{"formula": "ZrFe4B4", "sg": "P42/nmc", "xc": "r2SCAN", "ρλ product along the least favorable axis [×10⁻¹⁶ Ω m²]": 50.5}